Simulation summary

Calculations on a (100)-oriented ScGdGe surface [I4/mmm] (4.2 Å thin film) with DFT (PBEsol) yield an E<sub>vac</sub> − E<sub>F</sub> of 3.09 eV.